Holes in YVO2(SeO3)2 (Aem2) was studied in HSE06+SOC, where its thermopower at 600 K for a doping level of 1e+18 cm⁻³ equals 652 μV K⁻¹, its thermopower at 600 K for a doping level of 1e+19 cm⁻³ equals 453 μV K⁻¹, its thermopower at 600 K for a doping level of 1e+20 cm⁻³ equals 255 μV K⁻¹ and its thermopower at 600 K for a doping level of 1e+21 cm⁻³ equals 72 μV K⁻¹.
Within r²SCAN+SOC, negative charge carriers (e⁻) in La2H5 (I4_1/amd, #141) (remark: The undoped crystal's own electrons and holes change the coefficient by 10 μV/K or more up to 10²¹ per cm³ at 300 K, up to 10²¹ at 600 K and up to 10²¹ at 900 K, and the second set's often at heavier doping and lower temperature too. Those values hang on the overlap, and on giving electrons and holes the same relaxation time. r2SCAN can close a real gap. HSE06 gives these bands no gap) is found to have a thermopower at 300 K for a doping level of 1e+18 cm⁻³ of -6 μV K⁻¹, a thermopower at 300 K for a doping level of 1e+19 cm⁻³ of -6 μV K⁻¹, a thermopower at 300 K for a doping level of 1e+20 cm⁻³ of -6 μV K⁻¹ and a thermopower at 300 K for a doping level of 1e+21 cm⁻³ of -10 μV K⁻¹.